Computed values

[DFT-r2SCAN] ordered Hf0.75Zr0.25O2 (Amm2), uniaxial [001] strain of +1%: atomic volume = 11.1 Å³/atom